First-principles data

- amorphous Si3N4, surface groups: 4.3 NH2/nm² + 4.3 NH/nm², reaction N-H* + Ru(EtCp)2 → N-Ru(EtCp)* + EtCpH (Ru(EtCp)2 = bis(ethylcyclopentadienyl)ruthenium) at a full inhibitor layer of acetylacetone (enol) (bound by Hacac + NH2* → C5H7O2* + NH3; 3.4 per nm²), less one molecule per cell,, 1.16 nm² cell, gas at 10 Pa: transition-state theory on r2SCAN+rVV10 (remark: not checked against measurements; its edge-sharing tetrahedra may be unusually reactive; one patch of a glass that a learned potential made; the slab has a lower form; with estimated vibrations) log10(r_net / s⁻¹) per site at 150 °C, competing reactions neglected -31.1, log10(r_net / s⁻¹) per site at 250 °C, competing reactions neglected -25.4, log10(r_net / s⁻¹) per site at 350 °C, competing reactions neglected -21.6
- clean Cu(111), reaction [C4H9O3P]H* + Hf(NMe2)4 → [C4H9O3P]Hf(NMe2)3* + HNMe2 (Hf(NMe2)4 = tetrakis(dimethylamido)hafnium) at a full inhibitor layer of butylphosphonic acid (bound by BuPO3H2 → PC4H10O3* + ½ H2; 5.4 per nm²), less one molecule per cell,, 1.48 nm² cell, gas at 10 Pa: transition-state theory on r2SCAN+rVV10 (remark: not checked against measurements; the reference layer relaxed to a lower form; with estimated vibrations) log10(r_net / s⁻¹) per site at 150 °C, competing reactions neglected -13.3, log10(r_net / s⁻¹) per site at 250 °C, competing reactions neglected -11.8, log10(r_net / s⁻¹) per site at 350 °C, competing reactions neglected -10.7
- bare TiN(100), reaction MoO2Cl2 → MoO2Cl* + Cl* at a full inhibitor layer of butyltrihydroxysilane (bound by Si(nBu)(OH)3 → SiC4H11O3* + ½ H2; 5.6 per nm²), 1.78 nm² cell, gas at 10 Pa: transition-state theory on rev-vdW-DF2//r2SCAN+rVV10 (remark: not checked against measurements; from a constrained structure, not a true saddle; its electronic state is in doubt; the final products' energy is unknown; with estimated vibrations) log10(r_net / s⁻¹) per site at 250 °C, competing reactions neglected -55.4, log10(r_net / s⁻¹) per site at 400 °C, competing reactions neglected -43.5, log10(r_net / s⁻¹) per site at 550 °C, competing reactions neglected -35.9
- Ru(0001), with a quarter layer of O in hcp hollows (2×2), reaction Hf(NMe2)4 → C8H23HfN4* + H* (by C-H scission, on the surface's metal atoms; Hf(NMe2)4 = tetrakis(dimethylamido)hafnium), 1.01 nm² cell, gas at 10 Pa: transition-state theory on r2SCAN+rVV10 (remark: this method missed its lab check on sticking probabilities; assumes that the H is carried off; crowded by its periodic images; with estimated vibrations) log10(r_net / s⁻¹) per site at 150 °C, competing reactions neglected 4.1, log10(r_net / s⁻¹) per site at 250 °C, competing reactions neglected 4.1, log10(r_net / s⁻¹) per site at 350 °C, competing reactions neglected 4.0, log10(r_net / s⁻¹) per site at 450 °C, competing reactions neglected 4.0
- amorphous SiO2 with 4.1 OH per 100 Å² of surface, reaction O-[C4H12NSi]* + MoOCl4 → O-MoCl4(O[C4H12NSi])* at a full inhibitor layer of bis(dimethylamino)dimethylsilane (bound by SiMe2(NMe2)2 + H* → SiC4H12N* + C2H7N; 2.1 per nm²), 1.45 nm² cell, gas at 10 Pa: transition-state theory on r2SCAN+rVV10 (remark: not checked against measurements; one patch of a glass that a learned potential made; the adsorbed precursor is ionized, so this holds only at about one per cell; the product can fall back, so it assumes a further step that takes 1 s; the slab has a lower form; with estimated vibrations) log10(r_net / s⁻¹) per site at 250 °C, competing reactions neglected -13.7, log10(r_net / s⁻¹) per site at 400 °C, competing reactions neglected -13.7, log10(r_net / s⁻¹) per site at 550 °C, competing reactions neglected -13.8
- hydroxylated monoclinic ZrO2(-111), with 4.5 bridging OH per nm², reaction C4H9S* + H2 → BuSH + H* at a full inhibitor layer of butanethiol (bound by BuSH + OH* → C4H9S* + H2O; 3.0 per nm²), 1.33 nm² cell, gas at 10 Pa: transition-state theory on ωB97M-V//r2SCAN+rVV10 (remark: r2SCAN+rVV10 missed its lab check on layers' densities and losses; a higher saddle may lie on the way; the loss may only thin the layer; the reference surface relaxed to a lower form; the surface rearranged as it relaxed) log10(r_net / s⁻¹) per site at 150 °C, competing reactions neglected -14.2, log10(r_net / s⁻¹) per site at 250 °C, competing reactions neglected -9.9, log10(r_net / s⁻¹) per site at 350 °C, competing reactions neglected -7.1, log10(r_net / s⁻¹) per site at 450 °C, competing reactions neglected -5.0
- bare W(110), reaction HfCp(NMe2)3 → C11H22HfN3* + H* (by C-H scission; HfCp(NMe2)3 = (cyclopentadienyl)tris(dimethylamido)hafnium) at a full inhibitor layer of butylphosphonic acid (bound by BuPO3H2 → PC4H10O3* + ½ H2; 5.4 per nm²), 1.48 nm² cell, gas at 10 Pa: transition-state theory on r2SCAN+rVV10 (remark: not checked against measurements; a surface atom is drawn up, over an unknown barrier; from a constrained structure, not a true saddle; the final products' energy is unknown; with estimated vibrations) log10(r_net / s⁻¹) per site at 150 °C, competing reactions neglected -118.8, log10(r_net / s⁻¹) per site at 250 °C, competing reactions neglected -97.5, log10(r_net / s⁻¹) per site at 350 °C, competing reactions neglected -83.0
- clean (001) surface of C54-TiSi2, reaction MoCl5 → MoCl4* + Cl* at a full inhibitor layer of acetic acid (bound by AcOH → C2H3O2* + H*; 3.2 per nm²), less one molecule per cell,, 1.57 nm² cell, gas at 10 Pa: transition-state theory on optB88-vdW//r2SCAN+rVV10 (remark: not checked against measurements; the slab has a lower form; with estimated vibrations) log10(r_net / s⁻¹) per site at 250 °C, competing reactions neglected 4.1, log10(r_net / s⁻¹) per site at 400 °C, competing reactions neglected 4.1, log10(r_net / s⁻¹) per site at 550 °C, competing reactions neglected 4.0
- amorphous HfO2 with 6.7 OH per 100 Å² of surface, reaction O-H* + Hf(MeCp)2Me(OMe) → O-Hf(MeCp)2Me* + MeOH (Hf(MeCp)2Me(OMe) = methoxo(methyl)bis(methylcyclopentadienyl)hafnium) at a full inhibitor layer of aniline (bound by aniline + OH* → C6H6N* + H2O; 4.2 per nm²), less one molecule per cell,, 1.19 nm² cell, gas at 10 Pa: transition-state theory on r2SCAN+rVV10 (remark: not checked against measurements; a surface atom is drawn up, over an unknown barrier; an unconfirmed saddle; one patch of a glass that a learned potential made; with estimated vibrations) log10(r_net / s⁻¹) per site at 150 °C, competing reactions neglected -20.3, log10(r_net / s⁻¹) per site at 250 °C, competing reactions neglected -17.2, log10(r_net / s⁻¹) per site at 350 °C, competing reactions neglected -15.1
- bare Pt(111), reaction MoOCl4 → MoOCl3* + Cl*, 1.07 nm² cell, gas at 10 Pa: transition-state theory on optB88-vdW//r2SCAN+rVV10 (remark: r2SCAN+rVV10 missed its lab check on sticking probabilities; an upper limit; its electronic state is in doubt; no saddle was found) log10(r_net / s⁻¹) per site at 150 °C, competing reactions neglected 4.2, log10(r_net / s⁻¹) per site at 250 °C, competing reactions neglected 4.2, log10(r_net / s⁻¹) per site at 350 °C, competing reactions neglected 2.8, log10(r_net / s⁻¹) per site at 450 °C, competing reactions neglected 0.6
- amorphous Al2O3 with 7.2 OH per nm², reaction InMe3 → InC2H6* + CH3* (InMe3 = trimethylindium), 1.11 nm² cell, gas at 10 Pa: transition-state theory on HSE06-D3(BJ)//r2SCAN+rVV10 (remark: r2SCAN+rVV10 missed its lab check on sticking probabilities; includes a surface proton's move; one patch of a glass that a learned potential made; the product can fall back, so it assumes a further step that takes 1 s; the slab has a lower form) log10(r_net / s⁻¹) per site at 150 °C, competing reactions neglected -1.1, log10(r_net / s⁻¹) per site at 250 °C, competing reactions neglected -3.0, log10(r_net / s⁻¹) per site at 350 °C, competing reactions neglected -5.0, log10(r_net / s⁻¹) per site at 450 °C, competing reactions neglected -6.4
- clean Mo(110), reaction HBpin → C6H12BO2* + H* (by C-H scission; HBpin = pinacolborane), 1.12 nm² cell, gas at 10 Pa: transition-state theory on optB88-vdW//r2SCAN+rVV10 (remark: r2SCAN+rVV10 missed its lab check on sticking probabilities; with estimated vibrations) log10(r_net / s⁻¹) per site at 150 °C, competing reactions neglected 4.3, log10(r_net / s⁻¹) per site at 250 °C, competing reactions neglected 4.3, log10(r_net / s⁻¹) per site at 350 °C, competing reactions neglected 4.3, log10(r_net / s⁻¹) per site at 450 °C, competing reactions neglected 4.2